First-principles data

RnF3 (P21/c), on the lattice of XeF3 by DD-RSH-CAM -> calculated band gap 7.10 eV
NbSeTe, 2D slab by DFT-PBEsol -> calculated band gap 0.00 eV
MgFeO2 (No. 123) by PBEsol+SOC -> calculated band gap 0.00 eV
LaCoO3 (Imma), at 6 GPa by WC -> calculated band gap 0.00 eV; vs experimental value: LaCoO3 (R-3c) at ambient pressure: band gap 0.3 eV
C12H7NO3 (P-1), at 2 GPa by optB88-vdW -> calculated band gap 1.84 eV
Ga7AlTe3Se5 (P3m1), -0.75% biaxial strain in the (0001) plane by rev-vdW-DF2 -> calculated band gap 0.52 eV
Ru2BiO6 (P-31m), +3% biaxial strain in the (0001) plane, other dimensions held by PBEsol+DMFT -> calculated band gap 0.00 eV
UGeO4 (No. 141) by DFT-r2SCAN -> calculated band gap 0.46 eV
SrPtF6 (No. 225), +3% biaxial strain parallel to (001) by DSH -> calculated band gap 9.24 eV
CoRuAgCu (No. 25) by PBEsol+DMFT -> calculated band gap 0.00 eV
zirconium silicate (No. 65) by HSE12s -> calculated band gap 3.33 eV; vs experimental value: ZrSiO4 (amorphous): band gap 6.0 eV
Sn (Cmcm), +3% biaxial strain in the (001) plane by DFT-HSE06 (remark: doubtful: the k-points may have missed a band edge, or a crossing of bands) -> calculated band gap 0.25 eV; vs experimental value: unstrained Sn (α, Fd-3m): band gap 0.0 eV (300 K)
Na2SiS3 (No. 12) by DFT-HSE06 -> calculated band gap 3.43 eV
Pb2SnSTe2 (No. 139), at p = 3 GPa by DFT-r2SCAN -> calculated band gap 0.24 eV
SrMg2Au2Al2 (No. 166) by optB88-vdW -> calculated band gap 0.00 eV
Ag7Cu (No. 123), +2% (110) biaxial strain, out-of-plane dimension fixed by DFT-r2SCAN -> calculated band gap 0.00 eV